Computed values

| Compound | Symmetry | Case | Theory | Remark | Result |
|---|---|---|---|---|---|
| the gas-phase dissociation TiF4(SMe2)⁺ (in loosely held pieces) → TiF4 + Me2S⁺ | - | - | ωB97M-V//ωB97X-D3(BJ) | not checked against measurements | energy of dissociation at 0 K 0.23 eV |
| monoclinic hafnium oxide | P2₁/c | defect pair of interstitial hydrogen and interstitial fluorine, N↑ − N↓ equivalent to 1 μB at q = +1 and 0 μB at q = 0 | hybrid DFT (HSE06) | - | (+/0) CTL above the VBM 0.95 eV; (+/0) CTL below the CBM 4.77 eV |
| Σ33 (714)[11-2] symmetric tilt grain boundary in fcc Rh | - | - | r2SCAN + Landauer transport | this method missed its lab check; the boundary changed form in its last relaxation | area-specific resistance 0.353 fΩ m²; average reflection probability R 45.3 %; area-normalized Landauer conductance 1.285 ×10¹⁵ S/m² |
| wurtzite GaN | P63mc | B on Ga's site, charge 0 | DFT (r2SCAN) | - | average partial charge from Bader analysis of 4 nitrogen atoms 1.7 Å away from the defect center -1.73 e; average partial charge from Bader analysis of 12 gallium atoms 3.1 Å away from the defect center 1.60 e; net atomic charge from Bader analysis for one N atom 3.3 Å from the center of the defect -1.61 e |